Calculated properties

Task: estimate the DFT (PBE) result for NiHfTa2O8 (Cmm2).
Answer: total magnetic moment per atom 0.0 μ_B/atom

Task: estimate the DFT (PBE) result for Th3P4-type Np3As4.
Answer: total magnetic moment per atom 1.3 μ_B/atom
In experiments on it, the saturation moment per atom is 0.57 μB (magnetization).

Q: What does r2SCAN meta-GGA give for TlFe(CO3)2 (R-3c, rhombohedral)?
A: The total magnetic moment per atom is 0.0 μ_B/atom.

Task: estimate the r2SCAN meta-GGA result for Zr4CdIn2 (Cmmm, orthorhombic).
Answer: total magnetic moment per atom 0.0 μ_B/atom

Task: estimate the r2SCAN meta-GGA result for LiZnAl4Sb5 (I-4, tetragonal).
Answer: total magnetic moment per atom 0.0 μ_B/atom

Q: What does r2SCAN meta-GGA give for TmP5 (P21/m, monoclinic) (remark: 4f moments left out)?
A: The total magnetic moment per atom is 0.0 μ_B/atom.

Task: estimate the r2SCAN+rVV10 result for Ra(PF6)2 (P-4m2, tetragonal).
Answer: total magnetic moment per atom 0.0 μ_B/atom

Q: What does r2SCANh give for Rb2Sr2W2O9 (P-3m1, trigonal)?
A: The total magnetic moment per atom is 0.0 μ_B/atom.

Q: What does optB86b-vdW give for BiInSe3 (R3m)?
A: The total magnetic moment per atom is 0.0 μ_B/atom.

Task: estimate the HSE06 hybrid DFT result for Pb2ThF8 (P4/mmm, tetragonal).
Answer: total magnetic moment per atom 0.0 μ_B/atom

Q: What does r2SCAN meta-GGA give for Li2BaPb (Pmmn, orthorhombic)?
A: The total magnetic moment per atom is 0.0 μ_B/atom.

Q: What does r2SCAN+rVV10 give for MgZnGeSe4 (I-4, tetragonal)?
A: The total magnetic moment per atom is 0.0 μ_B/atom.

Q: What does DFT (PBE) give for Pr3O3I2Cl (C2/m, monoclinic) (remark: 4f moments left out)?
A: The total magnetic moment per atom is 0.0 μ_B/atom.

Task: estimate the DFT (PBE) result for BaBe2P2 (I4/mmm, tetragonal).
Answer: total magnetic moment per atom 0.0 μ_B/atom

Task: estimate the r2SCAN+D4 result for Si2H3IF4 (R3m, rhombohedral).
Answer: total magnetic moment per atom 0.0 μ_B/atom

Q: What does r2SCAN+rVV10 give for TiBr3 (P-1, triclinic)?
A: The total magnetic moment per atom is 0.0 μ_B/atom.